A C atom (in CH3; bonded to 3 H, and to Si of the surface) of reacted AlMe2Cl (split into CH3AlCl2 (with Cl from the slab, with no bond to the surface) and CH3 (on Si)) on silicon (100) surface in the 2×1 reconstruction with one chlorine atom bonded to each dimer atom (adsorbed at an areal density of 0.85/nm²) was studied in PBEsol ΔSCF on r2SCAN+rVV10 geometries (remark: not checked against measurements; other products may be lower), where its C 1s binding energy shift relative to C bonded to 3 H and Al in gas-phase AlMe2Cl equals -0.60 eV.

the sixth intermediate in the aqueous cleavage of the Si-N bond of Si(NH2)3-NHSi(NH2)3 (a cluster model of silicon nitride) by HF with H3O⁺ (3 further explicit waters, etchant at 1 mol/L, its parts already together, associative path; at this point: adduct) was studied in ωB97M-V/SMD//B3LYP-D4, where its WBI(Si–N_leaving) equals 0.50, its IAO net charge q(Si) of the central atom equals 1.78 e and its leaving-nitrogen IAO charge equals -0.98 e.

CHC(CF3)O adsorbed on Rh(211) was studied in RPBE//rev-vdW-DF2 (remark: the same calculation in rev-vdW-DF2 missed its lab check), where its E<sub>form</sub> using CH<sub>4</sub>, H<sub>2</sub>O, HF and H<sub>2</sub> gases as references equals 6.35 eV.

Within rev-vdW-DF2//r2SCAN+rVV10, the reaction BCl2* → BCl* + Cl* (decomposition of an adsorbed fragment; the group's Cl moves to a surface Ge atom that is two bonds from its site, and its B atom bonds to a surface Ge atom that is two bonds from its site) at the two atoms of one dimer (Ge-BCl2 and Ge-Cl) on otherwise clean Ge(001)-(2×1) surface (surface cell area 2.56 nm²) (remark: not checked against measurements) is found to have an energy of reaction of 0.61 eV and a ΔE<sub>rxn</sub>, product at the best site found of 0.42 eV.

Within a collision-limit estimate on r2SCAN-D4//PBE0-D3(BJ), the gas-phase reaction GaF2(OH) → GaF(OH) + F (remark: not checked against measurements) is found to have a maximum possible log10 k∞ at 200 °C, k∞ in s⁻¹ of -38.0, a maximum possible log10 k∞ at 300 °C, k∞ in s⁻¹ of -28.4 and a maximum possible log10 k∞ at 400 °C, k∞ in s⁻¹ of -21.7.

Within r2SCAN, a S dopant on a Co site (SCo) in B20 CoSi (P2<sub>1</sub>3, No. 198) (remark: not checked against measurements) is found to have a relaxation volume of 9.7 Å^3, a minimum dE_f/dε over defect orientations for biaxial tensile strain in the (001) plane of -207 meV/%, a biaxial strain coefficient of the defect formation energy ((001) plane, tensile positive), highest value over all orientations of -166 meV/%, a strain derivative of the defect formation energy for uniaxial stress along [100] (tensile strain positive), minimum over defect orientations of -80 meV/% and a maximum ∂E<sub>form</sub>/∂ε over orientations, uniaxial tension along [100] with lateral relaxation of -50 meV/%.

Within HSE06 on r2SCAN geometries, an O atom (bonded to 4 In at 2.17 to 2.22 Å) in In<sub>2</sub>O<sub>3</sub> (amorphous) (quenched sample no. 4, free of defects) (remark: such values missed their lab check; a learned potential made the glass) is found to have a nuclear quadrupole coupling constant C_Q of ¹⁷O of -2.20 MHz.

An O atom (bonded to 2 In, 1 Ga and 1 Zn; 3.23 Å from the defect) at interstitial H (charge -1; as a hydroxyl; nearest metals Ga at 2.5 Å, In at 2.7 Å, Ga at 2.8 Å, In at 3.0 Å and Zn at 3.1 Å) in amorphous phase of In-Ga-Zn-O with 1:1:2 cation stoichiometry was studied in LAK on r2SCAN geometries (remark: such values missed their lab check; a learned potential made the glass; the structure isn't a minimum in HSE06; metals trap two of the electrons, and in HSE06 such forms are almost never as stable as charge +1; includes a lasting rearrangement of the glass), where its nuclear quadrupole coupling constant C_Q of ¹⁷O equals 0.96 MHz.

a single Mo adatom on Cu(100) with a quarter monolayer of N was studied in r2SCAN+rVV10 (remark: the adatom is metastable, as it's lower once it enters or rearranges the surface; the added element's arrangement is assumed), where its shortest distance to an N atom at the most stable adsorption site equals 1.76 Å, its height h at the preferred adsorption site, above the top atom of the clean surface equals 1.58 Å, its Bader charge in the ground-state adsorption site equals 1.35 e and its magnitude of the adatom's Hirshfeld magnetic moment (spin only) at the lowest-energy site equals 0.67 μB.

Within ωB97X-D3(BJ), gaseous SiCl⁻ (triplet, anion of: chlorosilylidyne radical) is found to have a zero-point energy correction of 0.023 eV and an ω<sub>harm</sub> of 376 cm⁻¹.

Within harmonic transition-state theory on RPBE//rev-vdW-DF2, the reaction TiBr4* + AlH3* → AlH3Br* + TiBr3* on Al-terminated Al3Ti(110) (remark: the program warned about an electronic state) is found to have a log₁₀(k<sub>1</sub>/s⁻¹), forward step, per site with θ = 1 for each adsorbed reactant, T = 200 °C of 6.8, a log₁₀(k<sub>1</sub>/s⁻¹), forward step, per site with θ = 1 for each adsorbed reactant, T = 300 °C of 7.7, a log₁₀(k<sub>1</sub>/s⁻¹), forward step, per site with θ = 1 for each adsorbed reactant, T = 400 °C of 8.4 and a 300 °C reverse rate constant per site at unit coverages, log10(k/s⁻¹) of 6.9.

Within ωB97M-V/SMD//B3LYP-D4, NH<sub>4</sub>⁺-assisted Si–O cleavage by aqueous HF<sub>2</sub>⁻ in the Si(OSiH<sub>3</sub>)<sub>2</sub>(OH)-OSiH<sub>3</sub> model of SiO<sub>2</sub> (associative route in 1 M pre-associated etchant with 3 extra explicit solvent waters) (remark: this method missed its lab check) is found to have a ΔG of the product complex vs. separated reactants (25 °C) of 22.5 kJ mol⁻¹.